DFT results

formula; symmetry; method; result
Sc2Pd9Cu; P4/mmm; r2SCAN meta-GGA; (ρλ)_max (worst transport axis) 14.4 ×10⁻¹⁶ Ω m²
LaPdAgAu; R3m, rhombohedral; r2SCAN meta-GGA; (ρλ)_max (worst transport axis) 33.9 ×10⁻¹⁶ Ω m²
MnFe2PtN; P4/mmm, tetragonal; r2SCAN meta-GGA; "(ρλ)_max (worst transport axis) 16.1 ×10⁻¹⁶ Ω m²; transport spin polarisation 7 %"
Pu2Pt; Pnma; r2SCAN meta-GGA; "(ρλ)_max (worst transport axis) 34.7 ×10⁻¹⁶ Ω m²; transport spin polarisation -47 %"
Nb3Ir2Pd; P4/mmm, tetragonal; r2SCAN meta-GGA; (ρλ)_max (worst transport axis) 12.2 ×10⁻¹⁶ Ω m²
YMgRu; P-62m, hexagonal; r2SCAN meta-GGA; (ρλ)_max (worst transport axis) 22.2 ×10⁻¹⁶ Ω m²
FeNiIr; Imm2, orthorhombic; r2SCAN meta-GGA; (ρλ)_max (worst transport axis) 23.0 ×10⁻¹⁶ Ω m²
Nb3Rh2Ir3; Pmmm; r2SCAN meta-GGA; (ρλ)_max (worst transport axis) 12.8 ×10⁻¹⁶ Ω m²
TiAgZn6; Amm2; r2SCAN meta-GGA; (ρλ)_max (worst transport axis) 27.9 ×10⁻¹⁶ Ω m²
La2CuGa3; Fmmm, orthorhombic; r2SCAN meta-GGA; (ρλ)_max (worst transport axis) 29.0 ×10⁻¹⁶ Ω m²
HfIrGa; Pnma, orthorhombic; r2SCAN meta-GGA; (ρλ)_max (worst transport axis) 26.1 ×10⁻¹⁶ Ω m²
Sr10Pd; C2/m, monoclinic; r2SCAN meta-GGA; "(ρλ)_max (worst transport axis) 116 ×10⁻¹⁶ Ω m²; transport spin polarisation -5 %"
ordered Hf0.5Zr0.5Ir3; P4/mmm, tetragonal; r2SCAN meta-GGA; (ρλ)_max (worst transport axis) 8.94 ×10⁻¹⁶ Ω m²
TaRu2Zn; P4/mmm, tetragonal; r2SCAN meta-GGA; (ρλ)_max (worst transport axis) 18.6 ×10⁻¹⁶ Ω m²
Pd6CuGa2; P42/mnm, tetragonal; r2SCAN meta-GGA; (ρλ)_max (worst transport axis) 12.4 ×10⁻¹⁶ Ω m²
Zr2RuAu; P4/mmm; r2SCAN meta-GGA; (ρλ)_max (worst transport axis) 13.4 ×10⁻¹⁶ Ω m²